Compound & Theory & Remark & Result \\
\hline
amorphous Si87Ca13 oxynitride with 66% N & r2SCAN+rVV10 & a learned potential made the glass; this method failed its lab check; its conductivities tend to be low & thermal conductivity at 100 K from Allen-Feldman theory 0.438 W/m·K; thermal conductivity at 150 K from Allen-Feldman theory 0.681 W/m·K; thermal conductivity at 200 K from Allen-Feldman theory 0.863 W/m·K; thermal conductivity at 250 K from Allen-Feldman theory 0.999 W/m·K; thermal conductivity at 400 K from Allen-Feldman theory 1.24 W/m·K; thermal conductivity at 500 K from Allen-Feldman theory 1.33 W/m·K \\
glassy Si$_{0.79}$P$_{0.21}$O$_{2.105}$ & r2SCAN+rVV10 & a learned potential made the glass; this method failed its lab check; its conductivities tend to be low & thermal conductivity at 600 K from Allen-Feldman theory 1.11 W/m·K \\